DFT results

- orthorhombic Ce1 Ir1 Os1 [#74]: r2SCAN volume 18.2 Å³ per atom